At the r²SCAN ΔSCF level, the nearest metal to an H on metal at an O vacancy holding two H (charge +2) in amorphous In-Ga-Zn oxide (In:Ga:Zn = 1:4:1) (remark: not checked against measurements; a learned potential made the glass; without the cell's charged background, about 0.2 eV higher per unit of positive charge; some sites include a lasting rearrangement of the glass) shows a ΔE$_B$(Ga 2p) relative to the Ga average in the defect-free film (mean of 7 sites where the atom is Ga) of 0.10 eV, a Ga 2p binding energy minus its mean value in the defect-free film (minimum over 7 Ga sites) of -0.31 eV and a Ga 2p chemical shift with respect to the average Ga 2p binding energy in the defect-free film, highest of 7 sites where that atom is gallium of 0.46 eV. According to r²SCAN ΔSCF on HSE06 geometries, a Ga atom (bonded to 1 H at 1.54 Å and 3 N at 1.96 to 2.01 Å; bonded to the added H; 0.6 Å into the GaN from the interface at the Ga face (0001) of GaN) at an O vacancy with added H (charge -1; 0.9 Å into the amorphous SiO2 from the interface at the Ga face (0001) of GaN) in a stack of SiO$_2$ on polar GaN surfaces (remark: atoms' shifts narrowly missed their lab check; one small model of the interface; atoms move off their sites) has an E$_B$(Ga 2p, with defect) − E$_B$(Ga 2p, same atom without defect) of -1.57 eV. According to r²SCAN ΔSCF, the Li-N pair (Li$_\text{i}$–N$_\text{O}$) in monoclinic gallium oxide (charge 0, on the O site with 4 Ga at 1.87 to 2.07 Å, atom: Ga with 5 O at 1.89 to 2.20 Å, 1 N at 1.91 Å and 1 Li at 2.30 Å, 1.9 Å from the defect) (remark: such values missed their lab check, which had only other elements) has a Ga 2p core-level shift relative to the same site in the perfect crystal of -0.15 eV, a ΔE$_B$(Ga 2p) relative to the perfect-crystal Ga site average of -0.19 eV, an initial-state term of ΔE$_B$(Ga 2p) (defective minus perfect crystal, same site) of 0.04 eV and a final-state term of the Ga 2p CLS (referenced to the equivalent site in the defect-free bulk) of -0.19 eV. According to r²SCAN ΔSCF, a Ga atom (with a share of the trapped electrons; neighbours O at 1.87, 1.89 and 1.90 Å; nearest metal Ga at 2.63 Å; 1.45 Å from the defect) at an O vacancy (charge 0; the missing O was bonded to 3 Ga; nearest metals Ga at 1.4 Å, Ga at 1.6 Å, Ga at 2.0 Å, Zn at 3.4 Å and Ga at 3.5 Å) in amorphous Ga-Zn mixed oxide with a molar Ga-to-Zn ratio of 2:1 (remark: not checked against measurements; a learned potential made the glass) has a Ga 2p binding energy relative to the average for gallium in the defect-free film of -0.46 eV. According to r²SCAN ΔSCF, a Ga atom (neighbours O at 1.89, 1.90 and 1.92 Å; H at 1.54 Å; nearest metal Ga at 3.10 Å; 1.54 Å from the defect) at interstitial H (charge -1; as H on metal; nearest metals Ga at 1.5 Å, In at 2.5 Å, Ga at 2.8 Å, Ga at 2.9 Å and Ga at 3.2 Å) in amorphous In-Ga oxide (In:Ga = 1:5) (remark: not checked against measurements; a learned potential made the glass; usually not the lowest form at this charge; without the cell's charged background, about 0.2 eV higher per unit of positive charge) has a Ga 2p binding energy relative to the average for gallium in the defect-free film of -0.11 eV. At the LAK ΔSCF on r²SCAN geometries level, a Ga atom (neighbours O at 1.83, 1.85, 1.87 and 1.90 Å; nearest metal In at 3.11 Å; 2.25 Å from the defect) at interstitial H (charge +1; as a hydroxyl; nearest metals Ga at 2.2 Å, Ga at 2.4 Å, Zn at 2.5 Å, In at 3.0 Å and In at 3.0 Å) in amorphous In-Ga-Zn oxide (In:Ga:Zn = 3:2:1) (remark: not checked against measurements; a learned potential made the glass; without the cell's charged background, about 0.2 eV higher per unit of positive charge) shows a Ga 2p binding energy relative to the average for gallium in the defect-free film of 0.64 eV. According to LAK ΔSCF on r²SCAN geometries, a Ga atom (neighbours O at 1.80, 1.86, 1.88 and 1.89 Å; nearest metal In at 2.98 Å; 2.52 Å from the defect) at an O vacancy (charge +2; the missing O was bonded to 3 Ga; nearest metals Ga at 2.2 Å, Ga at 2.5 Å, Ga at 2.6 Å, Ga at 2.8 Å and Ga at 3.1 Å) in amorphous In-Ga oxide (In:Ga = 2:1) (remark: not checked against measurements; a learned potential made the glass; the structure isn't a minimum in HSE06; without the cell's charged background, about 0.2 eV higher per unit of positive charge) has a Ga 2p binding energy relative to the average for gallium in the defect-free film of 0.51 eV.